Calculated properties

| formula | symmetry | case | theory | remark | γ_surf [J/m^2] |
|---|---|---|---|---|---|
| ScHfAg4 | P4/mmm | (101) surface, 13.0 Å film | LDA (VWN) | doubtful: it includes the strain energy of another functional's geometry | 2.02 |
| SrPtAuSn2(100) | P4/nmm | film 7.0 angstroms in thickness | GGA-PBEsol | doubtful: the cell's symmetry or starting geometry may have kept it from a lower structure | 0.87 |
| Cr2GaC(11-20) | R-3m | film 7.1 angstroms in thickness | HSE12 | doubtful: it includes the strain energy of another functional's geometry | 1.62 |
| MgHg3Te4 | R3m | (11-20) surface, 4.6 Å film | PET-OMAD-S (machine-learned potential) | - | 0.18 |
| Zr4SiC2P(11-20) | P-6m2 | film 5.0 angstroms in thickness | GGA-PBEsol | - | 2.29 |
| In5As2Sb3 | Cm | (010) surface, 9.0 Å film | r2SCAN meta-GGA | - | 0.45 |
| BaScAu | P4/nmm | (100) surface, 7.2 Å film | MACE-MPA-0 (machine-learned potential) | - | 0.56 |
| ScPd6Sn2(10-10) | P-62m | film 6.5 angstroms in thickness | SCAN+rVV10 | doubtful: it includes the strain energy of another functional's geometry | 1.40 |